crystal & symmetry & system & functional & remark & result \\
\hline
ZrHfBa$_2$O$_6$ & Fm$\bar{3}$m, No. 225 & neutral native Hf interstitial, 40-atom supercell, referenced to the pure elements & WC & doubtful: it includes the strain energy of another functional's geometry & energy of formation 7.56 eV \\
Sn$_2$Ge$_6$SeS$_3$Te$_4$ & Pm, No. 6 & - & GGA-PBEsol & - & mass density 5.846 g/cc; mean nearest-neighbour distance 2.756 Å; lattice parameter a 7.029 Å; b 4.057 Å; c 13.73 Å; conventional unit cell angle β 99.80 ° \\
Te$_2$As$_2$Se & - & Sc on the Te site in a sheet, substitution level 1/24 & HISS & doubtful & EA 5.04 eV \\
CuMoTi$_2$ & Fm$\bar{3}$m, No. 225 & - & TM & doubtful: it includes the strain energy of another functional's geometry & E$_f$ -0.09 eV per atom \\
Al$_2$Ga$_3$P$_5$ & C2, No. 5 & (100) surface, 12.9 Å thick layer & GGA-PBEsol & - & surface energy 1.34 J m-2 \\
InSr$_5$Ge$_2$ & Fmmm, No. 69 & neutral Ge-on-In antisite, 32-atom supercell, referenced to the pure elements & GGA-PBEsol & - & energy of formation -0.45 eV \\
Ga$_4$InAs$_4$Sb & Imm2, No. 44 & (100) surface, 8.3 Å thick layer & HSE12 & - & ionization potential 5.27 eV \\
Ag$_3$SbTe$_4$ & C2/m, No. 12 & neutral missing Te atom (next to 5 Ag and 1 Sb), 24-atom simulation cell & HISS & - & near-Fermi-level density of states (DOS, window half-width ≈ 0.4 eV) 0.364 states/eV per atom \\
Nb$_2$BiCsO$_7$ & Pmc2$_1$, No. 26 & P on the O site (site 4 of 4), substitution level 1/28 & rSCAN & - & total magnetic moment per cell 1 μB; max. atomic spin moment m$_s$ 0.311 μB \\
BiAg$_4$Sb & F$\bar{4}$3m, No. 216 & Si on the Bi site, substitution level 1/4 & r2SCAN+SOC & - & near-Fermi-level density of states (DOS, window half-width ≈ 0.4 eV) 0.381 states/eV per atom \\
NiPd$_2$Te$_4$ & C2/m, No. 12 & (110) surface, 7.6 Å thick layer & r²SCAN & - & near-Fermi-level density of states (DOS, window half-width ≈ 0.2 eV) 0.452 states/eV per atom \\
Hf5Te4 & I4/m & (110) surface, 15.0 Å film & rev-vdW-DF2 & - & WF 3.66 eV \\